## O vacancy with added N near the amorphous Hf0.5Zr0.5O2/amorphous SiO2 interface, distance from interface 1 into the amorphous Hf0.5Zr0.5O2: 1.2 Å
DFT-HSE06 results
remark: one site in one model; the defect moves or rebonds away from this site; this method missed its lab check
isotropic hyperfine coupling constant A_iso of the 14N nucleus with the most spin density, charge state +4: 12.9 MHz

## N substituting for O near the a-HfO2/a-In3GaZn2O8 interface, 0.5 Å from interface 1 in a-HfO2, coordinated by 2 Hf, 1 In and 1 Zn
DFT-HSE06 results
remark: one site in one model; this method missed its lab check
isotropic hyperfine coupling constant A_iso of the 14N nucleus with the most spin density, charge state 0: 19.0 MHz